DFT results

Within rSCAN, the (110) surface plane of Zn2ZrF8 (C2/m, no. 12) (film thickness 11.2 Å) (remark: doubtful: it includes the strain energy of another functional's geometry) is found to have a surface energy per unit area of 0.85 J m-2.
Within GGA-PBEsol, the (100) surface plane of YPt2GaGe (P4/nmm, no. 129) (film thickness 4.1 Å) is found to have a surface energy per unit area of 1.22 J m-2.